DFT results

Na2SeO4 [Cmcm] by HSE06@PBE => computed bandgap energy 5.34 eV